Compound	Space group	Case	Method	Remark	Result
2H-AlN	-	Ru-on-Al substitution (Ru_Al), charge +2, spin 1/2, about Cs symmetry, nucleus: N with 3 Al at 1.95 to 1.96 Å and 1 Ru at 1.96 Å, 1.96 Å from the atom with the most spin	r2SCAN on HSE06 geometries	-	quadrupolar coupling constant CQ for nitrogen-14 2.52 MHz; integrated spin magnetization in the atom's Voronoi volume 0.059 electrons
amorphous oxide of Ga and Zn in the atomic ratio 1:2	-	O atom (bonded to 2 Ga and 1 Zn; 2.87 Å from the defect) at an O vacancy holding one H (charge -1; as H on metal; the missing O was bonded to 1 Ga and 3 Zn; nearest metals Ga at 1.8 Å, Zn at 2.1 Å, Zn at 2.2 Å, Zn at 2.8 Å and Zn at 3.2 Å)	LAK on r2SCAN geometries	such values missed their lab check; a learned potential made the glass; metals trap two of the electrons, and in HSE06 such forms are almost never as stable as charge +1	¹⁷O C_Q -3.96 MHz
reaction Al(iPr-amd)(C2H5)2* → Al(C2H5)2* + iPr-amd* on Al/Cu-terminated η2-CuAl(001) (axes b < c < a)	-	iPr-amd: N,N'-diisopropylacetamidinate	harmonic transition-state theory on optB88-vdW//rev-vdW-DF2	the same calculation in rev-vdW-DF2 missed its lab check on barriers	log10(kf/s⁻¹) at 200 °C 12.3; log10(kf/s⁻¹) at 300 °C 12.7; log10(kf/s⁻¹) at 400 °C 13.0; base-10 logarithm of the per-site reverse rate constant in s⁻¹ at 300 °C and unit coverages 6.6; log10 of the reactive sticking probability at 300 °C 0.0
monoclinic AlAu	P21/m	vacancy–O defect pair (V_Al–O_i), vacancy on the 2e Al site whose nearest neighbor is Au at 2.59 Å, cell with β = 92°	DFT (r2SCAN)	not checked against measurements; a lower pair with a displaced host atom isn't counted; only metastable, as the same atoms are lower as a pair	formation energy relative to the most stable O site in the extreme Au-rich limit, where a native defect has zero formation energy 1.25 eV; formation energy relative to the most stable O site in the extreme Al-rich limit, where a native defect has zero formation energy 3.18 eV; relative formation energy of O (most stable site = 0) at chemical potentials midway between the two limits 2.22 eV
α-cristobalite SiO2(101) surface with 4.9 single silanol groups per nm²	-	band of the Si-O stretch of O bonded to Ge and Si (mixed with the bend of OH bonded to Ge; Ge-O stretch of O bonded to Ge and Si; 2 modes per cell) at the reacting site before the step Ge-O-H* + HfCl4 → Ge-O-HfCl3* + HCl (earlier: GeCl4 binds at O-H and loses Cl as HCl, then H2O replaces the grafted group's Cl with OH, releasing HCl (three times)), 1.6 nm² cell	r2SCAN+rVV10	such values missed their lab check in r2SCAN+rVV10	harmonic vibrational frequency (intensity-weighted average) 1123 cm^-1; harmonic band position after H → D exchange 988 cm^-1
gas-phase reaction Hf(CH3O)3Cp + Si(OH)3(Si(OH)3) → Hf(Si(OH)3)(CH3O)2Cp + Si(OH)3(OCH3)	-	second reactant: a molecular model of an oxygen vacancy, which is an Si-Si bond; surface modeled: silica	r2SCAN-D4 on a saddle from the learned potential OrbMol-v2	not checked against measurements; DFT didn't confirm this saddle	Eel(TS) − Eel(separated reactants) for singlet step 2 of 2 -10.2 kJ mol⁻¹
amorphous In-Ga-Zn-O (In:Ga:Zn = 2:1:2)	-	O atom (bonded to 1 In, 1 Ga and 2 Zn; 2.72 Å from the defect) at an O vacancy holding one H (charge -1; as H on metal; the missing O was bonded to 1 In, 1 Ga and 1 Zn; nearest metals Ga at 1.5 Å, Zn at 1.9 Å, In at 2.0 Å, Zn at 3.4 Å and Zn at 3.7 Å)	HSE06 on r2SCAN geometries	such values missed their lab check; a learned potential made the glass; it may ionize in a larger cell; metals trap two of the electrons, and in HSE06 such forms are almost never as stable as charge +1	¹⁷O C_Q -2.70 MHz
BH3 adsorbed on Ir(211) with an F precoverage of 12.8 nm⁻²	-	1.09 nm² cell	r2SCAN+rVV10//rev-vdW-DF2	the same calculation in rev-vdW-DF2 missed its lab check on clean surfaces; the layer rearranges into a higher form than its reference, and a lower one may exist; an adsorbed state may be short-lived	weakening of adsorption relative to the clean surface (positive if weaker) 0.57 eV
adsorbed Zr(C2H4)Br3 on the Al-terminated ZrAl3(110) slab in the D0₂₃ structure	-	-	rev-vdW-DF2	-	q_Bader(ads) -2.00 e; ΔΦ upon adsorption (1 adsorbate per 1.47 nm²) 0.05 eV; highest harmonic wavenumber of the adsorbate 2972 cm^-1
tetragonal Al3Ti	I4/mmm	D022 structure, in tension along [001], other stresses relaxed	DFT (r2SCAN)	past the first instability in r2SCAN	transverse strain perpendicular to the loading direction and to [100] at 22.5% tensile strain -1.4 %; transverse strain perpendicular to the loading direction and to [100] at 25% tensile strain -1.5 %; transverse strain perpendicular to the loading direction and to [100] at 27.5% tensile strain -1.5 %; transverse strain perpendicular to the loading direction and to [100] at 30% tensile strain -1.5 %; transverse strain perpendicular to the loading direction and to [100] at 32.5% tensile strain -1.6 %
aqueous cleavage of the Ge-Ge bond of GeH3-GeH3 (a cluster model of germanium) by OH⁻ with N(CH3)4⁺	-	3 further explicit waters, etchant at 1 mol/L, its parts already together, direct path with no adduct	ωB97M-V/SMD//B3LYP-D4	this method missed its lab check; a structure keeps a stray imaginary mode	free energy of the hydrogen-transfer transition state TS2 with respect to the isolated reactants at 25 °C 99.8 kJ mol⁻¹
Mn-doped β-Ga2O3 (C2/m, 4.17% of Ga sites substituted, 1.6×10²¹ cm⁻³)	-	periodic array of neutral dopants, site beside 6 O, at the undoped r2SCAN lattice, site symmetry m, no spin-orbit coupling	DFT (r2SCAN)	not checked against measurements; another form is close in energy, and other methods may prefer it	E − E_VBM of the second-lowest minority-spin Mn d level in the conduction band, band average 5.66 eV; band bottom of the second-lowest minority spin Mn d resonance in the conduction band relative to EV 5.38 eV; upper edge of the second-lowest minority-spin Mn d level in the conduction band relative to the VBM 6.04 eV; filling of the second minority-spin Mn d level counted up from the lowest, in the conduction band 0.0 %; localisation on Mn of the next-to-lowest minority-spin Mn d level in the conduction band 58 %